Calculated properties

Task: estimate the r²SCAN, with independent particles result for Ba4TiNb9O18 (space group P4/mmm, No. 123).
Answer: optical constant k of the film at 365 nm 1.30 and film refractive index at 365 nm 2.06